Simulation summary

[r2SCAN+rVV10] MeNH2 adsorbed on bare NiAl(110), coverage 1.08 per nm², intact: q_ads (Bader, net) = -0.06 e, work function shift upon adsorption = -1.14 eV
[HSE] near-interface Si dangling bond backed by three C, SiO₂ on the polar faces of 4H-SiC, model 3, 0.6 Å into the 4H-SiC from interface 1, the Si face, (0001), of 4H-SiC against SiO2, total charge +1, reaction: Si-H + H on an anion → bare Si + H2 (remark: one path at one site in one model; the reactants have a lower arrangement; this method missed its lab check): energy of the initial state relative to the neutral dangling bond alone, H2 in the gas and a hole at the valence edge of 4H-SiC = -2.00 eV
[HSE06 on r2SCAN geometries] amorphous indium-zinc oxide (2:1 In:Zn), O atom (bonded to 2 In and 2 Zn; to 2 In and 1 Zn without the defect; 3.77 Å from the defect) at interstitial H (charge +1; as a hydroxyl; nearest metals Zn at 2.7 Å, In at 2.7 Å, In at 2.9 Å, Zn at 3.0 Å and In at 3.2 Å) (remark: such values missed their lab check; a learned potential made the glass): nuclear quadrupole coupling constant C_Q of ¹⁷O = -1.99 MHz
[GGA-PBEsol] one Cu adatom at the A step of Ru(0001), the step with a square microfacet (remark: the same calculation in r2SCAN+rVV10 missed its lab check on barriers): hopping activation energy on the upper side of the step, on the terrace = 0.125 eV, diffusion barrier for hopping along the lower step edge = 0.550 eV, step-edge crossing barrier for a downward hop, referenced to the adatom at the upper edge = 0.441 eV, Ehrlich–Schwoebel barrier for hopping (step-descent saddle energy minus terrace saddle energy) = 0.385 eV